DFT results

HSE06 ΔSCF on r2SCAN+rVV10 geometries predicts that a Cl atom (in Cl4MoO; bonded to Mo; accepting an H bond from O; one of 4 alike) of reacted MoOCl4 (inserted into a surface Si-O bond) on dried a-SiO₂ with strained, exposed Si atoms and 1.4 free OH groups per nm² (at a coverage of 0.69/nm²) (remark: not checked against measurements; one small patch, and a learned potential made the glass; the surface is metastable, as it has a lower form; other products may be lower) has a Cl 2p3/2 core-electron binding energy shift (ΔCEBE) relative to Cl bound to Mo in an isolated MoOCl₄ molecule of -1.16 eV.